Formula, Symmetry, System, Functional, Result
lanthanum stannate, #227, uniaxial strain ε = -3% along [001], WC, hole eff. mass (directional harmonic avg.) 0.980 m_e
Sr2MgO2I2, #12, -1% (001) biaxial strain, PET-OMat-S (machine-learned potential), strain energy Es 1.364 meV per atom; mean in-plane stress σ∥ (positive = tensile) -0.872 GPa